When Mn substituting for Co (site 2 of 2) in MoCo6Al (space group P-6m2) (1 in 18) is calculated with PET-OMat-S (machine-learned potential), the substitution energy is 0.12 eV.
We ran AM05 on the point defect Ra$_\text{Cs}$ (10-fold site) in MnCs$_{3}$I$_{5}$ (space group I4/mcm, #140) (substitution level 1/12) and found that its net spin moment of the cell is 19 μB and its largest spin moment on one atom is 4.134 μB.
When the point defect Pd$_\text{Ru}$ in ZnRuMnV (space group F$\bar{4}$3m, #216) (substitution level 1/8) is calculated with GAM (remark: doubtful), the density of states within about 0.4 eV of the Fermi level is 0.698 states/eV per atom, the spin polarisation near the Fermi level is -41.95 %, the net spin moment of the cell is 15.52 μB and the largest spin moment on one atom is 3.122 μB.
When the point defect H$_\text{i}^{×}$ in CrVTa$_{4}$C$_{4}$ (space group R$\bar{3}$m, #166) (calculated in a cell of 40 atoms) is calculated with r2SCAN, the density of states within about 0.4 eV of the Fermi level is 0.383 states/eV per atom, the spin polarisation near the Fermi level is 16.01 %, the net spin moment of the cell is 8.498 μB and the largest spin moment on one atom is 2.157 μB.
We ran r2SCAN on the (100) surface of Cs2GeCl5Br (space group I4mm) (14.7 Å film) and found that its ionization potential is 7.01 eV.
When Ca4BiAsO (space group Cmcm) is calculated with HSE06 (remark: doubtful: it includes the strain energy of another functional's geometry), the energy of mixing from Ca4Bi2O and Ca4As2O in the I4/mmm structure is 17.92 meV/atom.
We ran PBEsol on rock-salt NaBr (space group Fm-3m) and found that its highest zone-centre vibration of the computed cell is 150.9 cm⁻¹.
When a neutral F interstitial in Bi2Sb2SeTe5 (space group C2/m) (30-atom cell, from the pure elements) is calculated with rVV10, the formation energy is -2.02 eV.
When In3GaP3Sb (space group Amm2) is calculated with HISS, the computed band gap is 1.22 eV.
When the point defect V$_\text{Hf}^{×}$ in Pd$_{9}$ZrHf$_{2}$ (space group P4/mmm, #123) (24-atom cell, chemical potentials of the pure elements) is calculated with HSE06 (remark: doubtful: it includes the strain energy of another functional's geometry), the formation energy is 3.90 eV.
When a Cu$_{2}$SrAs$_{2}$(100) slab (space group P4/nmm, #129) (thickness t = 10.6 Å) is calculated with HSE12s, the work function is 4.08 eV.
When the point defect W$_\text{Nb}$ in C15 Co$_{2}$Nb (substitution level 1/8) is calculated with optB86b-vdW, the density of states within about 0.4 eV of the Fermi level is 1.559 states/eV per atom.
We ran HSE06+D3(BJ) on the point defect Li$_\text{i}^{×}$ in CaSb$_{2}$O$_{4}$ (space group C2/m, #12) (28-atom cell, chemical potentials of the pure elements) (remark: doubtful: it includes the strain energy of another functional's geometry) and found that its formation energy is -0.30 eV.
When MgZn3S2Te2 (space group Pm) is calculated with r2SCAN+D3(BJ)-ATM, the computed widest gap near the Fermi level is 1.249 eV and the computed gap between filled and empty levels is 1.249 eV.
When a neutral Ga vacancy (next to 2 Ga) in Sr3PdGa3 (space group P-1) (28-atom cell, from the pure elements) is calculated with PET-OMAD-S (machine-learned potential), the formation energy is 1.18 eV.
When Al2O3 (phase not stated) is measured, the mean surface energy is 0.9 J/m². When the (10-10) surface of Al2O3 (space group P63/mmc) (10.5 Å film) is calculated with rigid-ion Morse (force field), the surface energy is 2.58 J/m2.
We ran r2SCAN on Al$_{2}$Ta$_{2}$Hf (space group P4/mbm, #127) and found that its density of states within about 0.2 eV of the Fermi level is 0.488 states/eV per atom.
When InNb$_{2}$Ti$_{2}$ (space group C2/m, #12) is calculated with r2SCAN, the shortest distance between two atoms is 2.654 Å.
We ran r2SCAN+SOC on the point defect Pt$_\text{Ag}$ (next to 8 Ag and 4 Sn) in SnGa$_{2}$In$_{2}$Ag$_{7}$ (space group Cmmm, #65) (substitution level 1/14) (remark: doubtful: it includes the strain energy of another functional's geometry) and found that its substitution energy is -0.35 eV.
We ran HSE06 on a vanadium dopant on a Ti site in W$_{7}$Ti (space group P4/mmm, #123) (substitution level 1/4) and found that its substitution energy is -0.15 eV.
We ran HSE06 on the point defect Ti$_\text{Nb}$ (site 2 of 4) in Nb$_{4}$VO$_{12}$ (space group P1, #1) (substitution level 1/8) and found that its lattice constant a is 5.024 Å, its lattice constant b is 5.495 Å, its lattice constant c is 7.679 Å, its mean distance from the doped site to its 6 nearest neighbours is 1.991 Å and its change in volume per atom is -1.763 %.
When the point defect Ta$_\text{Ge}$ in Ti$_{5}$Ge$_{3}$ (space group P6$_{3}$/mcm, #193) (substitution level 1/12) is calculated with HSE06, the substitution energy is 3.47 eV.
We ran r2SCAN on the point defect V$_\text{Mo}^{×}$ in MoNbCN (space group P$\bar{6}$m2, #187) (calculated in a cell of 32 atoms) and found that its mean outward shift of the defect site's first shell of neighbours is 0.057 Å and its largest shift of a host atom is 0.210 Å.
When Cd substituting for Li in LiLa2AuO2Se2 (space group P-4m2) (1 in 4) is calculated with PET-OMat-S (machine-learned potential), the substitution energy is 2.02 eV.